RPBE run on Co diffusion in bulk fcc Rh (remark: the same calculation in r2SCAN missed its lab check) finished: migration barrier of the pair of substitutional Co and a vacancy on Rh sites = 1.52 eV
r2SCAN run on diamond cubic silicon, Te-vacancy complex (V_Si–Te_Si), most stable configuration of each charge state (remark: the spin is unsure) finished: transition level above valence band (0/-1) = 0.73 eV, pressure coefficient of the transition level's height above the valence band (0/-1) = -26 meV/GPa, pressure coefficient of the transition level's depth below the conduction band (0/-1) = 8 meV/GPa
PBEsol on HSE06 geometries run on GeO2-on-germanium system with (001) substrate orientation, Ge dangling bond (backed by three O) (charge 0; spin moment 1 μB; 3.6 Å into the amorphous GeO2 from the interface; nearest its centre are Ge at 0.0 Å, O at 1.7 Å and O at 1.8 Å) in a stack (remark: atoms' shifts narrowly missed their lab check; one small model of the interface) finished: initial-state O 1s binding-energy shift caused by the defect (one atom 3.4 Å from the defect's centre) = 0.01 eV, initial-state O 1s binding-energy shift caused by the defect (one atom 3.5 Å from the defect's centre) = 0.00 eV, initial-state O 1s binding-energy shift caused by the defect (one atom 3.6 Å from the defect's centre) = 0.01 eV, initial-state O 1s binding-energy shift caused by the defect (one atom 3.7 Å from the defect's centre) = 0.02 eV, initial-state O 1s binding-energy shift caused by the defect (one atom 3.8 Å from the defect's centre) = -0.01 eV, initial-state O 1s binding-energy shift caused by the defect (mean over 3 atoms 3.9 Å from the defect's centre) = 0.01 eV
rev-vdW-DF2 run on the reaction 54/13 ZrAl3(s) + Zr(CH3O)(MeCp)2(CH3)(g) → 1/3 Al2O3(s) + 2.949 Al4C3(s) + 67/13 ZrC(s) + 10 H2(g) (remark: this method missed its lab check, putting depositions too far uphill) finished: electronic reaction energy = -5.54 eV, reaction free energy with each gas at 1 bar (200 °C) = -12.14 eV, reaction free energy with each gas at 1 bar (300 °C) = -13.01 eV, reaction free energy with each gas at 1 bar (400 °C) = -13.91 eV